Calculated properties

[r2SCAN+rVV10] TiPoI8 [C2]: crystallographic density Dx = 5.27 g cm⁻³, crystal binding energy relative to isolated atoms = 2.43 eV/atom
[HSE06 hybrid DFT] lithium sulfide (Li2S) [P63mc]: magnetization M = 0.0 μB/atom